Calculated properties

According to hybrid DFT (HSE06), VTaO$_{5}$(1 0 0) (space group P4/n) (film thickness 10.2 Å) (remark: doubtful: the cell's symmetry or starting geometry may have kept it from a lower structure) has an E$_{vac}$ − E$_{VBM}$ of 8.21 eV. According to DFT-PBEsol, Zr$_{3}$Hf$_{3}$B$_{3}$N$_{2}$ (space group Cm) has a DOS within ~0.4 eV of E$_{F}$ of 0.420 states/eV per atom and an enthalpy of mixing ΔH$_{mix}$ from the C2/m end members Zr$_{6}$B$_{3}$N$_{2}$ and Hf$_{6}$B$_{3}$N$_{2}$ of 2.127 meV/atom.